Formula; Symmetry; Case; Functional; Volume [Å³ per atom]
MgLuNi2P2; #164; -; PBEsol+U; 14.9
ordered SbGaS0.5Se2.5; #8; -1.5% uniaxial deformation along [001]; rev-vdW-DF2; 24.3
SbRuO3; #221; -; BEEF-vdW; 12.6
HfTaNbWSi2; #8; -; PET-MAD-S 1.6 (machine-learned potential); 16.1
LaNiCuSi2; P4/nmm; +1.5% biaxial strain in the (001) plane; r2SCAN meta-GGA; 16.8
Hf4MnRh3; #123; +1.6% uniaxial deformation along [110]; DFT (PBEsol); 16.5
Nb3Ag2; #194; -; DFT (PBEsol); 19.8
PtTi7; #225; -; rMS-RPBEl; 16.8